Simulation summary

- Cs2KAu3C6 (C2/m): HSE06 alloy formation enthalpy from the P4/mmm parent compounds CsAuC2 and KAuC2 9.361 meV per atom
- orthorhombic La2ScPd4Sb3 (C222), Y atom occupying a La lattice site, on 1 of 6 sublattice sites: r2SCAN+SOC (remark: doubtful: it includes the strain energy of another functional's geometry) substitution energy 0.48 eV
- tetragonal Cs4PtO4 (I4/m), N atom occupying an O lattice site, on 1 of 16 sublattice sites: HSE12 mean density of states in a window of roughly ±0.4 eV centred on E_F 0.235 states/eV per atom
- hexagonal Y2TeS(11-20) slab (P63/mmc), film thickness 8.0 Å: PBEsol surface energy per unit area 1.07 J m-2
- Cu2In (Fd-3m), neutral Cu vacancy, 24-atom cell: HSE06 (remark: doubtful) mean density of states in a window of roughly ±0.4 eV centred on E_F 0.284 states/eV per atom
- hexagonal ScAgGe(10-10) slab (P-62m), film thickness 7.9 Å: r²SCAN mean nearest-neighbor separation 2.680 Å, film thickness measured between the outermost atomic centers 6.177 Å, shortest interatomic distance d_min 2.591 Å
- tetragonal Ni8Sb(001) slab (I4/mmm), film thickness 7.2 Å: r2SCAN+rVV10 calculated band gap 0.00 eV
- orthorhombic Ti2Pt3(001) slab (Cmcm), film thickness 9.2 Å: PET-MAD-S 1.6 (machine-learned potential) surface energy per unit area 1.57 J m-2
- Pt7ZnSi2 (I4/mmm), (100) surface, 5.9 Å film: PBEsol work function 5.16 eV
- monoclinic SrCaCr2O8 (C2/m): PBEsol cell volume per atom 14.3 Å3/atom
- orthorhombic Co2NiPt2 (Amm2): r²SCAN ρ_calc 14.70 g/cm^3, mean nearest-neighbor separation 2.583 Å, unit-cell parameter a 3.702 Å, length of lattice vector b 3.711 Å, lattice parameter c 18.63 Å, average distance d_avg from Pt to the 12 nearest atoms 2.650 Å
- tetragonal ZrTaSi (P4/nmm), neutral interstitial B, simulation box of 24 atoms: r2SCAN+rVV10+SOC mean density of states in a window of roughly ±0.4 eV centred on E_F 0.401 states/eV per atom
- orthorhombic TaNb2Mo3 (Pmma), neutral Ta antisite on the Mo site (site 2 of 3), simulation box of 24 atoms: PBEsol mean density of states in a window of roughly ±0.4 eV centred on E_F 0.767 states/eV per atom
- CdI2-type silicon disulfide, 2D form, 2L: r2SCAN+D3(BJ) ionization potential 6.73 eV
- orthorhombic copper germanium selenide(010) slab, film thickness 17.5 Å: r²SCAN work function 4.82 eV
- cubic MnAl12 (Im-3), Ag atom occupying a Mn lattice site, on 1 of 4 sublattice sites: HSE06 (remark: doubtful) substitution energy 0.46 eV